First-principles data

At the CHGNet 0.3.0 (machine-learned potential) level, A-type Y2O3 shows a lowest optical phonon at the zone centre (negative if imaginary) of 117.5 cm⁻¹.
At the DFT (PBE) level, CaGa4O7 (C2/c) (-3% uniaxial strain along [001]) shows a longest distance from Ga to its first shell of neighbours of 1.910 Å and a mean transverse strain of 0.873 %.
At the PET-OMat-S (machine-learned potential) level, ordered Cd0.5Mg0.5Te0.875Se0.125 (P3m1, #156) (remark: without LO-TO splitting) shows a highest zone-center phonon frequency of 258 cm⁻¹.
According to PBE+D3(BJ), AuSe3 (P4/mmm, #123) has a bulk modulus of 65 GPa.